First-principles data

fluorinated monoclinic HfO2(-111), with 18.3 F per nm², one impact of a neutral 50 eV Xe atom, incident along the normal, on a line that passes 1.14 Å from F 1.0 Å above the top and 1.30 Å from Hf 0.5 Å below the top, slab at 0 K; r²SCAN molecular dynamics (remark: one trajectory, not a mean); greatest depth of the Xe (below the host's highest atom, negative above it): 0.10 Å; closest approach of the projectile to any F atom: 1.93 Å; closest approach of the projectile to any Hf atom: 1.97 Å; closest approach of the projectile to any O atom: 2.28 Å; greatest recoil energy of any of the slab's O atoms: 1.17 eV; greatest recoil energy of any of the slab's Hf atoms: 9.34 eV
initially clean buckled-dimer Si(100)-p(2×2) with 13.5 F atoms added per nm², one impact of a neutral 25 eV Xe atom, incident along the normal, on a line that passes 0.72 Å from F 1.0 Å above the top and 1.81 Å from Si 0.2 Å below the top, slab at 0 K; r²SCAN molecular dynamics (remark: one trajectory, not a mean); greatest depth of the Xe (below the host's highest atom, negative above it): 1.92 Å; closest approach of the projectile to any F atom: 1.94 Å; closest approach of the projectile to any Si atom: 2.35 Å